With LAK on r2SCAN geometries, we obtain for a Zn atom (bonded to 5 O at 1.97 to 2.20 Å) (the higher in coupling of 2 such) in glassy InGaZnO$_{4}$ (defect-free, melt-quenched sample 7) (remark: such values missed their lab check; a learned potential made the glass) a C_Q(⁶⁷Zn) of 25.4 MHz.